Simulation summary

monoclinic ZrO2 (P21/c), Ru on Zr's site, charge -1, spin 1/2, about C1 symmetry, nucleus: Zr with 7 O at 2.05 to 2.29 Å, 3.33 Å from the atom with the most spin by PBEsol on HSE06 geometries (remark: not checked against measurements) -> CQ(⁹¹Zr) -26.2 MHz